Simulation summary

Task: estimate the LDA result for YGe2 in #191.
Answer: lowest optical phonon at the zone centre (negative if imaginary) 34.28 cm⁻¹

Q: What does M06-SX give for Sr2Bi2O7 in #74 (-0.8% uniaxial deformation along [001])?
A: The calculated band gap is 2.26 eV.

Q: What does TASK give for Zr3TiS8 in #166 (at 8 GPa)?
A: The calculated smallest direct gap is 0.217 eV.

Task: estimate the SOGGA result for RbZn4P2Bi in #166.
Answer: density of states within about 0.2 eV of the Fermi level 0.180 states/eV per atom

Q: What does GGA-PBEsol give for Cu2AuZn3 in P4/mmm?
A: The lowest optical phonon at the zone centre (negative if imaginary) is 70.20 cm⁻¹.

Q: What does GGA-PBEsol give for Al5P2As2Sb in Imm2 (at 4 GPa) (remark: without LO-TO splitting)?
A: The top optical phonon is 445 cm-1.

Q: What does BEEF-vdW give for PtS in P42/mmc (+0.75% shear strain between [110] and [001])?
A: The lowest optical phonon at the zone centre (negative if imaginary) is 100.6 cm⁻¹.

Task: estimate the HSE06+D3 result for BiF3 (bismuth trifluoride) in #63.
Answer: lowest optical phonon at the zone centre (negative if imaginary) 27.80 cm⁻¹

Q: What does rVV10 give for Al2Ga2TeSSe4 in #6?
A: The volume is 24.4 Å³/atom.

Task: estimate the GGA-PBEsol result for B4PAsSb2 in #38 ((010) in-plane biaxial strain of -0.75%).
Answer: volume 14.9 Å³/atom

Task: estimate the HSE12+SOC result for CaZn2GaAl in #44.
Answer: density of states within about 0.2 eV of the Fermi level 0.290 states/eV per atom

Task: estimate the HSE result for B5P2AsBi2 in #5.
Answer: energy of formation 0.18 eV/atom

Q: What does r2SCAN+rVV10 give for CrGa2S4 in P-3m1 (+1.5% biaxial strain in the (0001) plane)?
A: The lattice constant a is 3.721 Å, the density is 3.677 g/cm³, the mean distance to the nearest neighbour is 2.305 Å, the shortest distance from Cr to its first shell of neighbours is 2.493 Å and the longest distance from Cr to its first shell of neighbours is 2.493 Å.
Experiment gives unstrained CrGa2S4 (spinel, Fd-3m) a density of 4.31 g/cm³ (X-ray density).

Task: estimate the HSE result for ZnVO3 in #63.
Answer: elastic Debye temperature 399.8 K

Q: What does HSE give for MgScCu2 in Fm-3m (-2% biaxial strain in the (111) plane)?
A: The lowest optical phonon at the zone centre (negative if imaginary) is 86.15 cm⁻¹.

Task: estimate the PBEsol+DMFT result for TaNb2Au6 in R-3m (at 8 GPa).
Answer: largest lasting moment of a d shell in the paramagnet 0.085 μB, largest instantaneous moment of a d shell 1.758 μB and mass enhancement of the quasiparticles 1.077

Task: estimate the HISS result for W2Mo in #69.
Answer: density of states within about 0.2 eV of the Fermi level 0.283 states/eV per atom and mean Fermi velocity 9.715 10⁵ m/s

Q: What does GGA-PBEsol give for InGaAl3N5 in #160 ((0001) in-plane biaxial strain of +3%)?
A: The lowest optical phonon at the zone centre (negative if imaginary) is 75.56 cm⁻¹, the mean lattice thermal conductivity at 300 K is 56.41 W/(m K), the lattice thermal conductivity across the c axis at 300 K is 73.29 W/(m K) and the mean lattice thermal conductivity at 300 K with a single isotope of each element is 57.53 W/(m K).

Task: estimate the AM05 result for Ta3NbN2 in #156.
Answer: density of states within about 0.2 eV of the Fermi level 0.387 states/eV per atom

Q: What does Stillinger-Weber (force field) give for Cd3S2Se in #44?
A: The volume is 25.8 Å³/atom.

Q: What does HSE06+D3 give for Hf2ZrTiS8 in #6?
A: The calculated band gap is 1.40 eV.

Q: What does HSE give for Ba2GdSbO6 in Fm-3m?
A: The largest spin moment on one atom is 6.848 μB.

Task: estimate the HSE result for GaAl4N2As3 in #160 ((0001) in-plane biaxial strain of +0.75%).
Answer: volume 17.7 Å³/atom

Q: What does GGA-PBEsol give for orthorhombic perovskite cadmium metastannate?
A: The lowest optical phonon at the zone centre (negative if imaginary) is 37.09 cm⁻¹.